DFT results

Ca2SiF8 (space group C2/m), (010) surface, ending in 2 F over Ca2SiF4 by r²SCAN -> outward displacement of the outermost F atoms relative to the slab centre -0.10 Å
Li3Ba2NbN4(100) surface (space group C2/c), outermost layer Li, subsurface Ba by r²SCAN -> outward displacement of the outermost Li atoms relative to the slab centre -0.23 Å